Crystal & System & Theory & qB(reacting C, TS) from Bader charge analysis [e] & qB(reacting H, TS) from Bader charge analysis [e] \\
\hline
clean (100) surface of TiN & reaction Y(MeCp)3 → C18H20Y* + H* (by C-H scission, on the surface's metal atoms; Y(MeCp)3 = tris(methylcyclopentadienyl)yttrium), 1.16 nm² surface unit cell & r2SCAN+rVV10 & -0.41 & -0.33 \\